DFT results

Calculations on a Mo atom (in ClMoO2; bonded to 2 O and Cl, and to S of the surface) of the adsorbed product of the step S-H* + MoO2Cl2 → S-MoO2Cl* + HCl on Ge(100)-(2×1), with one SH and one H on each dimer, and every SH on the same side of the row (coverage 0.78 per nm²) with r²SCAN ΔSCF on r²SCAN+rVV10 geometries (remark: not checked against measurements; the product may have lower forms; less sure for a transition metal in a compound) yield an initial-state effect on the Mo 3d5/2 XPS shift from Mo bound to 2 O and 2 Cl in the free MoO2Cl2 molecule of -0.73 eV.

Calculations on a Mo atom (bonded to O and 4 Cl, and to O of the surface) of intact adsorbed MoOCl4 on hydroxylated anatase TiO2(001), with 4.7 terminal OH per nm² (coverage 0.78 per nm²) with r²SCAN ΔSCF on r²SCAN+rVV10 geometries (remark: not checked against measurements; the real surface's full reconstruction is left out; less sure for a transition metal in a compound) yield an initial-state term of the Mo 3d5/2 core-level binding-energy shift relative to Mo with one O and 4 Cl neighbours in gaseous MoOCl4 of -0.09 eV.